| Crystal | System | Theory | Nb–Cl bond length [angstrom] | Bond distance between niobium and the oxo oxygen [angstrom] | Minimum Nb–OH bond distance [angstrom] | Largest Nb–O(hydroxido) bond distance [angstrom] | Shortest Nb–OH2 bond length [angstrom] | Nb–H2O bond length (max) [angstrom] |
|---|---|---|---|---|---|---|---|---|
| aqueous [NbOCl(OH)2(H2O)2] complex | distorted octahedron, spin multiplicity 1 | B3LYP-D4/C-PCM with no outer waters | 2.481 | 1.726 | 1.928 | 1.944 | 2.284 | 2.429 |